PtNi7 (P-6m2, No. 187), +2.4% biaxial strain in the (0001) plane
functional: LDA
electronic DOS in a window of about ±0.2 eV centered on the Fermi energy: 2.026 states/eV per atom
spin polarisation of the electronic states near the Fermi level: -80.48 %
maximum atom-resolved spin moment: 0.681 Bohr magnetons

ScAgSe2 (P-421m), on the lattice of TmAgSe2
functional: PBEsol
computed band-gap energy: 0.61 eV